orthorhombic CuBiSCl2 (No. 63) by rev-vdW-DF2 → effective mass of electrons 0.42 m_e